## Cs2InGaH4 (Amm2)
PBEsol results
remark: doubtful: two programs disagree under PBEsol
average high-frequency dielectric constant: 6.252
n∞ (orientational average): 2.500

## YZn3InO6 (R3m)
PBEsol results
remark: doubtful
average high-frequency dielectric constant: 5.026
n∞ (orientational average): 2.242